Simulation summary

According to r2SCAN+U, NiGeO3 (#14) has a shear modulus of 61 GPa and a Young's modulus of 158 GPa.
According to r2SCAN, 2H-BaNiO3 (P63/mmc) has a shear modulus of 29.4 GPa and a Young's modulus of 80.2 GPa.
According to r2SCAN+rVV10, PtSi2As2 (#14) has a shear modulus of 69 GPa and a Young's modulus of 175 GPa.
At the r2SCAN level, LaPt2B2C (#139) shows a shear modulus of 80 GPa and a Young's modulus of 212 GPa.
According to r2SCAN, LuHfN2 (#141) has a shear modulus of 179 GPa and a Young's modulus of 429 GPa.
At the r2SCAN level, Ag2MgGeTe4 (I-4) shows a shear modulus of 14 GPa and a Young's modulus of 37 GPa.
According to r2SCAN+U, CuBe3AlO5 (#160) has a shear modulus of 120 GPa and a Young's modulus of 303 GPa.
According to r2SCAN, MgAl2SiN4 (#31) has a shear modulus of 123 GPa and a Young's modulus of 306 GPa.
At the r2SCAN+rVV10 level, Cd2GaSbS2 (#36) shows a shear modulus of 21 GPa and a Young's modulus of 57 GPa.
According to r2SCAN, Ta2Mo2O11 (C2/m) has a shear modulus of 50 GPa and a Young's modulus of 118 GPa.
At the r2SCAN+rVV10 level, BiO(IO3) (#29) shows a shear modulus of 38 GPa and a Young's modulus of 95 GPa.
At the r2SCAN level, La3Al5O12 (#230) shows a shear modulus of 95 GPa and a Young's modulus of 240 GPa.
According to r2SCAN, MgNb2O4 (#194) has a shear modulus of 52 GPa and a Young's modulus of 141 GPa.
At the PBEsol level, ThBeB3 (P4/mbm) shows a shear modulus of 132 GPa and a Young's modulus of 312 GPa.
According to r2SCAN, BaGa2H (P3m1) has a shear modulus of 35 GPa and a Young's modulus of 83 GPa.
At the r2SCAN level, YZr3MoTc7 (#156) shows a shear modulus of 25 GPa and a Young's modulus of 73 GPa.
At the r2SCAN level, Y2ScAlO (P4/mmm) shows a shear modulus of 60 GPa and a Young's modulus of 147 GPa.
At the r2SCAN level, La8LuSc5Al2O24 (#2) shows a shear modulus of 86 GPa.
At the r2SCAN+U level, MnV2F6 (#136) shows a shear modulus of 30 GPa and a Young's modulus of 82 GPa.
At the r2SCAN level, marcasite-type OsP2 (Pnnm) shows a shear modulus of 172 GPa and a Young's modulus of 410 GPa.
At the r2SCAN level, D019 WCo3 (P63/mmc) shows a shear modulus of 133 GPa and a Young's modulus of 340 GPa.
At the r2SCAN level, La3Si6N11 (#100) shows a shear modulus of 104 GPa and a Young's modulus of 258 GPa.
At the r2SCAN level, MgSnN2 (#33) shows a shear modulus of 67 GPa and a Young's modulus of 171 GPa.
At the r2SCAN level, La7Pt3 (P63mc) shows a shear modulus of 14 GPa and a Young's modulus of 39 GPa.